Computed values

r²SCAN+rVV10 gives C14H10Li2O6 [P21/c] a vibrational free energy (50 K) of 190 meV/atom, a vibrational free energy (100 K) of 189 meV/atom, a vibrational free energy (200 K) of 184 meV/atom, a vibrational free energy (298 K) of 176 meV/atom, a vibrational free energy (600 K) of 130 meV/atom and a vibrational free energy (1000 K) of 29 meV/atom. r²SCAN+rVV10 gives Ba2SrTe3 [P-3m1] a vibrational free energy (50 K) of 15 meV/atom, a vibrational free energy (100 K) of 6 meV/atom, a vibrational free energy (200 K) of -26 meV/atom, a vibrational free energy (298 K) of -71 meV/atom, a vibrational free energy (600 K) of -251 meV/atom and a vibrational free energy (1000 K) of -551 meV/atom.